First-principles data

orthorhombic MgVO3 (space group Cmcm, orthorhombic) / SOGGA / net moment 0.2 μB per atom
tetragonal CoIn2Cu (space group P4/mmm, tetragonal) / WC (remark: not the ground state) / net moment 0.2 μB per atom
rhombohedral NaFeO3 (space group R-3c, rhombohedral) / r2SCAN (remark: not the ground state) / net moment 0.0 μB per atom
vacancy-ordered double perovskite Cs2RuBr6 / LDA / net moment 0.2 μB per atom